| Crystal | Symmetry | Functional | Unscreened plasma energy of free electrons [eV] | Least unscreened plasma energy over polarisations [eV] | Plasmonic quality −ε1/ε2 at 633 nm | Sunlight absorbed by an opaque piece [%] | Daylight through a 10 nm film [%] | Width of hyperbolic range [eV] |
|---|---|---|---|---|---|---|---|---|
| Pd6Cu5Sn intermetallic | Cmmm | r²SCAN | 4.70 | 4.54 | 0.55 | 35 | 29 | 0.00 |